First-principles data

Compound & Symmetry & Theory & Result \\
\hline
TaRu6Al5 & Cmmm & r²SCAN & elastic constant C44 133 GPa; elastic constant C55 126 GPa; elastic constant C66 110 GPa \\
Pt7Al2Sn & I4/mmm & r²SCAN & real part of the dielectric function at 633 nm -5.9; ε2 at 633 nm 25 \\